When arsenic substituting for selenium (next to 3 Ga) in In3GaTe2Se2 (P3m1, no. 156) (1-in-8 replacement) is calculated with DFT (LDA) (remark: doubtful: it includes the strain energy of another functional's geometry), the substitution energy is 0.88 eV. We ran rev-vdW-DF2 on sulfur substituting for tellurium in InNbSe2Te2 (P2/m, no. 10) (1-in-8 replacement) (remark: doubtful: it includes the strain energy of another functional's geometry) and found that its substitution energy is -0.91 eV. We ran DFT (LDA) on Si substituting for In (site 1 of 5) in In5AlN6 (P3m1) (1 in 15) (remark: doubtful: it includes the strain energy of another functional's geometry) and found that its substitution energy is -2.51 eV. When gallium substituting for germanium in MgGeP2 (Pna2_1, no. 33) (1-in-8 replacement) is calculated with MACE-MPA-0+D3(BJ) (machine-learned potential), the substitution energy is -0.45 eV.